derived from a search for surface states (r²SCAN) predicts that Mg3SbN (Pm-3m) (remark: may differ on a face or cut of like energy) has a surface-to-bulk band gap ratio (semilocal DFT) of 99 %. HSE06 predicts that HgZn4S5 (I-4) has a valence-band Nv*K* at the HSE06 level of 2.4, a HSE06 hole effective mass along the lightest direction of 0.87 m_0, a HSE06-calculated hole mass mh along the highest-mass direction of 0.87 m_0, a HSE06 minimum direct VB1–VB2 splitting near the VBM of 0.00 eV, an assured Nv*K* for holes (HSE06) of 2.4 and an assured DOS mass md* for holes from HSE06 of 1.54 m_0.